## K₃B₂Ta₂NbO₁₂ (space group No. 38)
DFT (PBE) results
electron effective mass: 0.61 electron masses

## 6R-PbI₂, two-dimensional crystal, layer count 1
r2SCAN+rVV10 results
electron effective mass: 0.28 electron masses

## GaAl₅As₂P₄ (space group No. 6)
DFT (PBEsol) results
remark: doubtful
electron effective mass: 0.32 electron masses

## Ca₃MgSe₄ (space group No. 221)
DFT-LDA results
electron effective mass: 0.17 electron masses

## ordered BiBr₁.₅I₁.₅ (space group No. 8)
r2SCAN+rVV10 results
electron effective mass: 0.47 electron masses

## ordered SrSe₀.₂₅S₀.₇₅ (space group No. 221)
LAK results
electron effective mass: 0.43 electron masses

## BiSbTe₃ (space group No. 160), two-dimensional crystal, N = 3 layers
r2SCAN+rVV10 results
electron effective mass: 0.11 electron masses

## Ga₂AlInO₆ (space group No. 146)
DFT-LDA results
electron effective mass: 0.25 electron masses

## MoW3S8 (space group R3m), sheet, 1 layer
r2SCAN+D3(BJ) results
electron effective mass: 0.35 electron masses

## Pb3STe2 (space group I4/mmm)
DFT (PBE) results
remark: doubtful: the gap is so narrow that the bands may be inverted
electron effective mass: 0.15 electron masses

## Cd₂MgSeTe₂ (space group No. 156)
DFT (PBE) results
electron effective mass: 0.10 electron masses

## In5GaAl4As2Sb8 (space group C2)
DFT (r2SCAN) results
electron effective mass: 0.05 electron masses